Simulation summary

DFT-HSE06 gives the (100) face of SnZnTi2 [I4/mmm] (8.0 Å film) a theoretical band gap of 0.00 eV.